First-principles data

substitutional Na on the Cu site in amorphous Cu₅₀Zr₅₀, mean across local environments, one per site by DFT (r2SCAN) (remark: not checked against measurements; a learned potential made the glass; some hops differ from the host atom's; only 1 site gave a value; sites were chosen for an easy hop of the host's atom) -> binding energy with an adjacent copper vacancy, positive when binding is favorable 0.22 eV